Computed values

Within r²SCAN, Mg14HfZr (Pm) is found to have a d_NN(Mg–Mg) of 2.96 Å and a shortest Hf–Zr bond length of 3.06 Å.
PtAgAu4 (Cmc21) was studied in r²SCAN, where its shortest Ag–Au bond length equals 2.84 Å and its shortest Pt–Au bond length equals 2.84 Å.
ReNb₃Ta₄ (P4/mmm) was studied in r²SCAN, where its shortest Ta–Re bond length equals 2.78 Å and its shortest Ta–Nb bond length equals 2.83 Å.
Mo₈Ti (C2/m) was studied in r²SCAN, where its d_NN(Mo–Mo) equals 2.71 Å and its shortest Ti–Mo bond length equals 2.73 Å.
Within r²SCAN+U, Ga₂MnO₄ (Imma) is found to have a shortest Ga–O bond length of 1.86 Å and a shortest Mn–O bond length of 2.12 Å.
La₃TeO₇ (Cmcm) was studied in r²SCAN, where its shortest Te–O bond length equals 2.05 Å and its shortest La–O bond length equals 2.34 Å.
Within r²SCAN, Y11Pt4Ga9 (Cmmm) is found to have a shortest Y–Pt bond length of 2.77 Å, a d_NN(Ga–Ga) of 2.84 Å, a shortest Pt–Ga bond length of 2.87 Å and a shortest Y–Ga bond length of 3.08 Å.
Within r²SCAN, Ga₃AgHf₂ (Cm) is found to have a shortest Ag–Ga bond length of 2.50 Å, a d_NN(Ga–Ga) of 2.50 Å and a shortest Hf–Ga bond length of 2.84 Å.
Within r²SCAN, Al₂Ga₃Ag (C2/m) is found to have a d_NN(Ga–Ga) of 2.64 Å, a shortest Ga–Al bond length of 2.70 Å and a shortest Ag–Al bond length of 2.74 Å.
Sn₂YTe₄ (Cmcm) was studied in r²SCAN+rVV10, where its shortest Sn–Te bond length equals 3.03 Å and its shortest Y–Te bond length equals 3.04 Å.
C4H11AuBIN2 (P-1) was studied in r²SCAN+rVV10, where its shortest H–C bond length equals 1.09 Å, its shortest N–C bond length equals 1.16 Å, its shortest H–B bond length equals 1.21 Å, its shortest Au–C bond length equals 1.97 Å and its shortest Au–I bond length equals 2.58 Å.
C₁₂H₅Cl₅ (P1̄) was studied in r²SCAN+rVV10, where its shortest C–H bond length equals 1.08 Å, its d_NN(C–C) equals 1.38 Å and its shortest C–Cl bond length equals 1.71 Å.